Computed values

Compound; Space group; System; Theory; Remark; Result
ordered GaP0.4As0.4Sb0.2; R3m, #160; +1% biaxial strain in the (10-10) plane; DFT-r2SCAN; -; lowest zone-center optical phonon frequency (negative if imaginary) 41.51 cm⁻¹
In4N3Sb; R3m, #160; -; DFT-r2SCAN; without LO-TO splitting; highest phonon wavenumber at q = 0 (without LO–TO splitting) 604 cm⁻¹